DFT results

Calculations on a (110)-oriented orthorhombic CoZrSc2 surface (space group Pnma, orthorhombic) (nonmagnetic calculation) with DFT-r2SCAN yield a WF of 3.66 eV.

With DFT-r2SCAN, we obtain for a (110)-oriented tetragonal Ir5Sc2B3 surface (space group P4/mbm, tetragonal) a WF of 4.37 eV.

Calculations on a (221)-oriented perovskite-type Rh3LuB surface with DFT-r2SCAN yield a WF of 4.29 eV.

Calculations on a (211)-oriented cubic V7Ge surface (space group Pm-3, cubic) with DFT-r2SCAN yield a WF of 4.01 eV.

With DFT (LDA), we obtain for a (001)-oriented orthorhombic RuZr3O surface (space group Cmcm, orthorhombic) a WF of 3.51 eV.

With DFT-r2SCAN, we obtain for a (110)-oriented orthorhombic RuZnO4 surface (space group Cmmm, orthorhombic) a WF of 6.25 eV.

With DFT-r2SCAN, we obtain for a (112)-oriented monoclinic CuHf4Ge4 surface (space group C2/m, monoclinic) a WF of 4.27 eV.

With DFT-r2SCAN, we obtain for a (210)-oriented orthorhombic NiHfSi surface (space group Pnma, orthorhombic) (nonmagnetic calculation) a WF of 4.36 eV.

With DFT (LDA), we obtain for a (11-22)-oriented hexagonal Pb3La5 surface (space group P63/mcm, hexagonal) a WF of 3.32 eV.

With DFT-r2SCAN, we obtain for a (11-1)-oriented monoclinic TaTiN surface (space group P2/m, monoclinic) a WF of 4.30 eV.

With DFT-r2SCAN, we obtain for a (100)-oriented monoclinic Ir2La2Si surface (space group C2/c, monoclinic) a WF of 2.45 eV.

With r2SCAN+rVV10, we obtain for a (100)-oriented monoclinic Zr3Y2Si4 surface (space group P21/c, monoclinic) a WF of 4.60 eV.

Calculations on a (221)-oriented cubic Pt3Li surface (space group Pm-3m, cubic) with DFT-r2SCAN yield a WF of 4.71 eV.

With DFT-r2SCAN, we obtain for a (31-1)-oriented monoclinic InZn2Sr2 surface (space group C2/c, monoclinic) a WF of 3.17 eV.

Calculations on a (111)-oriented tetragonal CuLaSb2 surface (space group P4/nmm, tetragonal) with r2SCAN+rVV10 yield a WF of 3.81 eV.

Calculations on a (112)-oriented orthorhombic CoTaSi surface (space group Pnma, orthorhombic) (nonmagnetic calculation) with DFT-r2SCAN yield a WF of 4.63 eV.

Calculations on a (110)-oriented cubic CuPd6Sc surface (space group Fm-3m, cubic) with DFT-r2SCAN yield a WF of 4.47 eV.

With DFT-r2SCAN, we obtain for a (111)-oriented tetragonal Pr3Si2 surface (space group P4/mbm, tetragonal) a WF of 3.46 eV.

With r2SCAN+rVV10, we obtain for a (131)-oriented orthorhombic CrLuB4 surface (space group Cmmm, orthorhombic) (nonmagnetic calculation) a WF of 4.27 eV.

Calculations on the (041) surface of Sc2CoSn6 (space group Cmmm) (no spin) with DFT-r2SCAN yield a WF of 4.09 eV.

With DFT-PBEsol, we obtain for a (170)-oriented orthorhombic CuHf2Si4 surface (space group Cmcm, orthorhombic) a WF of 4.39 eV.

Calculations on the (111) surface of ScZr2Sb (space group P42/mmc) with DFT-PBEsol yield a WF of 3.46 eV.

With DFT-r2SCAN, we obtain for a (30-1)-oriented monoclinic Rh2Th5 surface (space group C2/c, monoclinic) a WF of 3.14 eV.

Calculations on a (401)-oriented monoclinic Cu7Ge surface (space group P21/m, monoclinic) with DFT-r2SCAN yield a WF of 4.78 eV.